With DFT-HSE06, we obtain for an interstitial O atom in ordered Mg$_{0.25}$Zn$_{0.75}$Se [P$\bar{4}$3m, No. 215] (alloy with an ordered atomic arrangement) a shortest O–Se separation, defect charge +1 of 1.75 angstrom, a shortest O–Se separation, defect charge 0 of 1.82 angstrom and a shortest O–Mg separation, defect charge -2 of 1.95 angstrom.